Computed values

crystal, symmetry, functional, shear modulus [GPa], Young's modulus [GPa]
nickel(III) oxide, "R-3, no. 148", r2SCAN+U, 107, 275
RaAu2SnS4, Pban, DFT (r2SCAN), 12, 32
L12 Ni3Pd, Pm-3m, DFT (r2SCAN), 88, 231
SrBiCdFeO6, "P21, no. 4", r2SCAN+U, 64, 169
MgCo2Si4O10F2, "P-1, no. 2", r2SCAN+U+rVV10, 29, 75
Mn5GaN2, "Cmcm, no. 63", DFT (r2SCAN), 89, 210
TaOsAs, F-43m, DFT (r2SCAN), 77, 206
Y2MgCo5Ni4, "Cm, no. 8", DFT (r2SCAN), 42, 114
YRuO4, "P2/c, no. 13", DFT (r2SCAN), 71, 183
NaCu2O2, C2/m, r2SCAN+U, 37, 95
FeNb15O11, "P4/mmm, no. 123", DFT (r2SCAN), 112, 289
ordered Zr0.5Ti0.5As, "P63mc, no. 186", DFT (r2SCAN), 75, 188
Li5MgSbTe2, "P-3m1, no. 164", r2SCAN+rVV10, 22, 54
Cs3Mn3InAsF9, "C222, no. 21", DFT (r2SCAN), 29, 75
Ni5Zn, "Pmmn, no. 59", DFT (r2SCAN), 80, 212
MnFeCo, "I4mm, no. 107", DFT (r2SCAN), 100, 243
YCu3GaTc3O12, "R-3, no. 148", r2SCAN+U, 99, 260
Li2Fe2Ru2O9, P-3c1, DFT (r2SCAN), 77, 200
manganese phosphide, "Pnma, no. 62", DFT-PBEsol, 143, 350
LiScBeP2, P3m1, DFT (r2SCAN), 66, 159
ordered Zr0.75Ti0.25B2, "P6/mmm, no. 191", DFT (r2SCAN), 242, 548
CaVO2, "Fd-3m, no. 227", DFT (r2SCAN), 96, 238
VCo2Ir, "P4/mmm, no. 123", DFT (r2SCAN), 130, 327
Mg3Co9Si16O39(CN)F9, "P1, no. 1", r2SCAN+U, 18, 47